HSE06-D3(BJ)//r2SCAN+rVV10 with a ωB97M-V cluster correction predicts that the etch step (*Si)SiF3 + F(g) → *Si• + SiF4(g) (F• breaking the last Si-Si back bond; once the site has reacted with 2 F2) on Si(100) 2×1 with both atoms of every dimer bearing one F (1.18 nm² cell) (remark: not checked against measurements) has an energy of the separated products relative to the separated reactants of -4.34 eV.